Simulation summary

According to TASK, oxygen-vacancy–nitrogen complex near the interface of an amorphous Al<sub>2</sub>O<sub>3</sub> film on amorphous InGa<sub>3</sub>Zn<sub>2</sub>O<sub>8</sub> (5.2 Å into the amorphous Al2O3 from interface 1) (remark: one site in one model; shallow levels aren't counted) has a stable charge state q at E<sub>F</sub> = E<sub>V</sub> (amorphous InGa<sub>3</sub>Zn<sub>2</sub>O<sub>8</sub>) of 3 e and a stable charge q with the Fermi energy at the amorphous InGa<sub>3</sub>Zn<sub>2</sub>O<sub>8</sub> conduction-band edge of -1 e.